crystal	space group	case	theory	remark	result
Ba2TaS2Se2	I4/mmm	-	DFT (r2SCAN)	-	unit cell dimension a 4.818 Å; unit cell dimension c 16.46 Å; ρ_calc 5.891 g/cm3; mean distance to the closest neighbouring atom 2.727 Å; min. internuclear distance 2.409 Å
CdClI	P2_1/m	-	HSE06+D3	-	calculated electronic band gap 3.48 eV
hexagonal Ga2S3	P61	Co substituting for Ga (site 1 of 2), 1 in 12	DFT (r2SCAN)	-	substitution energy E_sub 1.78 eV
SrCaGa4	F-43m	neutral Sr antisite on the Ca site, 48-atom cell, μ_i = μ_i(pure element)	mBEEF	doubtful: it includes the strain energy of another functional's geometry	formation energy 0.01 eV
La2CoCuO6(11-20) slab	R-3	8.2 Å slab	DFT (PBEsol)	-	vacuum work function 5.33 eV
B2NAs	C2	nanosheet, 1 ML	r2SCAN+rVV10	-	electron affinity χ 3.88 eV
Ca2MgAsSb(100) slab	Cmc2_1	8.8 Å slab	MS0	doubtful: it includes the strain energy of another functional's geometry	γ_surf 0.87 J/m²
VPt4S3Se7	Cm	Bi on the Pt site (site 4 of 4), with 25% bismuth	HSE12s	-	net μ_spin per cell 1.603 μB; largest atomic spin magnetic moment 1.934 μB
Au4Cu5Zn	C2/m	-	PET-OMAD-S (machine-learned potential)	without LO-TO splitting	highest phonon wavenumber at q = 0 (without LO–TO splitting) 201 cm^-1
Mn2FePtNi2	P4mm	-	PBEsol+DMFT	-	max. long-lived d moment (PM state) 3.746 μB; largest instantaneous d-shell moment m_inst 3.869 μB
Zr4InN3	P6_3/mmc	P on the N site (site 2 of 2), 1/18 substitution	hybrid DFT (HSE06)	-	mean density of states in a window of roughly ±0.4 eV centred on E_F 0.227 states/eV per atom
CuPtSb(110) slab	F-43m	8.6 Å slab	PET-OMAD-S (machine-learned potential)	-	γ_surf 0.99 J/m²
PbSnSSe	P2/m	Ga on the Pb site (next to 4 S and 2 Se), 1/8 substitution	PET-MAD-S 1.6 (machine-learned potential)	-	substitution energy E_sub 0.64 eV
GaAl5P2As4	P3m1	neutral Al vacancy (site 4 of 5), 48-atom cell, from the pure elements	DFT (r2SCAN)	-	formation energy 4.94 eV
AuCrTe2(10-10) slab	R-3m	10.3 Å slab	DFT (r2SCAN)	-	magnetization M 0.79 μ_B/atom
HfZrO(11-20) slab	P3m1	4.8 Å slab	SevenNet-0 (machine-learned potential)	-	γ_surf 1.64 J/m²